* Ta2RhAl3 (P63/mmc): DFT-r2SCAN (remark: metallic, and in good metals electrons carry most of the heat) electronic contribution to the thermal conductivity at room temperature (Wiedemann–Franz law) 18 W/m-K, ratio of bulk modulus to shear modulus 1.65, longitudinal sound velocity 5.90 km/s, v_t 3.41 km/s, Debye sound velocity v_D 3.79 km/s, Debye temperature 455 K, minimum lattice thermal conductivity 1.2 W/m-K